Computed values

Within HSE06, Na3RbS4Ti (P-43m, No. 215) is found to have a calculated band gap of 3.80 eV.